We ran PET-OMAD-S (machine-learned potential) on InGa3Al8As12 in Cm and found that its formation energy from the elements is -0.38 eV/atom.
When monoclinic La2AgAs2S in C2/m is calculated with SevenNet-0 (machine-learned potential), the formation energy from the elements is -1.24 eV/atom.